{"formula": "Y/1T-TiS2 monolayer with one upper-face S monovacancy (one Y atom, no substrate)", "case": "landing site for approach from below", "xc": "r2SCAN+rVV10", "remark": "the spin state depends on the k-mesh", "local magnetic moment on the Y atom from Hirshfeld partitioning [μ_B]": 0.03, "net spin magnetization [μ_B]": 4.99}